{"formula": "orthorhombic NaSbSTe", "sg": "Pmm2", "case": "P = 4 GPa", "xc": "PBE", "lattice constant a [Å]": 4.189, "lattice constant b [Å]": 5.620, "lattice constant c [Å]": 12.54, "density [g/cm³]": 5.139, "mean distance to the nearest neighbour [Å]": 2.773, "shortest distance from Na to its first shell of neighbours [Å]": 2.706}
{"formula": "Cd4S2SeTe", "sg": "Pmm2", "case": "at 3 GPa", "xc": "rev-vdW-DF2", "lattice constant a [Å]": 3.806, "lattice constant b [Å]": 3.925, "lattice constant c [Å]": 12.27, "density [g/cm³]": 6.528, "mean distance to the nearest neighbour [Å]": 2.683, "shortest distance from Se to its first shell of neighbours [Å]": 2.758}